A freestanding sheet of SnPt₃S₂Se₆ (uniaxial strain ε_xx = -0.8%, x ∥ shortest lattice vector) was studied in PBE, where its ionization energy equals 5.4 eV.
Within PBE, TiSiC2 (P3m1) is found to have a density of 3.521 g/cm³, a mean distance to the nearest neighbour of 1.926 Å, a lattice constant a of 3.249 Å, a lattice constant c of 5.158 Å and a mean distance from the Ti site to its 4 nearest neighbours of 2.016 Å.
Within HSE06@PBE, CsRbCd₂F₆ (Fm3̄m, no. 225) is found to have a calculated smallest direct gap of 5.098 eV.
Within PBEsol, GeSi₃O₈ (Pmmm, no. 47) (-1.5% [001] uniaxial strain) is found to have a volume of 8 Å³ per atom.
Hg₅Se₄Te (I4̄m2, no. 119) was studied in PBEsol, where its volume equals 30 Å³ per atom.
cubic WO₃ was studied in PBEsol (remark: doubtful: it includes the strain energy of another functional's geometry), where its energy relative to the P21/c structure equals 21.98 meV/atom.
Within LDA, CoZnO3 (R-3) is found to have a calculated band gap of 0.0 eV.
Within PBEsol, InGaAl₂N₄ (Cm, no. 8) is found to have a hole mass (harmonic mean over directions) of 0.563 m_e.
Within r2SCAN, BAlNP (R3m, no. 160) is found to have a calculated band gap of 1.1 eV.
SrBa₂F₆ (P3̄m1, no. 164) was studied in optB88-vdW, where its electron effective mass equals 0.48 electron masses.
Within PET-OMat-S (machine-learned potential), TaN (P6₃/mmc, no. 194) (-3% (0001) biaxial strain) is found to have an energy relative to the unstrained cell of 44.25 meV/atom and a mean in-plane stress, positive in tension of -22.21 GPa.
Within r2SCAN, CuAu-type CuInS₂ is found to have a lowest optical phonon at the zone centre (negative if imaginary) of 66.39 cm⁻¹.